{"formula": "cubic Hf1 O6 Pb1 Sr2", "sg": "Fm-3m", "xc": "PBE", "second-order elastic constant C44 [GPa]": 54.50, "VRH Poisson's ratio": 0.285, "polycrystalline longitudinal elastic wave velocity v_l [km s⁻¹]": 5.542, "aggregate shear-wave velocity V_S [km s⁻¹]": 3.038, "Debye temperature from elastic wave velocities [K]": 409.6}
{"formula": "tetragonal In1 N2 Y1", "sg": "P4/mmm", "xc": "PBE", "second-order elastic constant C44 [GPa]": 104.2, "VRH Poisson's ratio": 0.231, "polycrystalline longitudinal elastic wave velocity v_l [km s⁻¹]": 6.428, "aggregate shear-wave velocity V_S [km s⁻¹]": 3.804, "Debye temperature from elastic wave velocities [K]": 520.1}